First-principles data

According to HSE06, MgAuP(11-20) (P3m1, #156) (10.3 Å thick film) has a calculated VBM–CBM gap of 0.54 eV.